DFT results

When MgGaAlSeSTe2 (space group P1, triclinic) is calculated with MACE-MPA-0 (machine-learned potential), the atomic volume is 29.0 Å^3/atom.

When ordered In0.8Ga0.2P0.8As0.2 (space group I-4m2, tetragonal) (under 2 GPa) is calculated with PBEsol, the atomic volume is 24.1 Å^3/atom.

When TaAu (space group Cmme, orthorhombic) (under 5 GPa) is calculated with SCAN+rVV10, the atomic volume is 16.6 Å^3/atom.

We ran PBEsol on Cs2PbCl2Br2 (space group I4/mmm) and found that its atomic volume is 40.0 Å^3/atom.

We ran PET-OMat-S (machine-learned potential) on ordered Si0.125Ge0.875 (space group Pmm2, orthorhombic) and found that its atomic volume is 23.4 Å^3/atom.

We ran r²SCAN on SrRu2Ge2 (space group I4/mmm, tetragonal) and found that its atomic volume is 19.3 Å^3/atom.

When Lu2B3C (space group Imm2, orthorhombic) is calculated with r²SCAN, the atomic volume is 10.4 Å^3/atom.

We ran LDA on F (space group Fmmm, orthorhombic) (under 2 GPa) and found that its atomic volume is 10.7 Å^3/atom.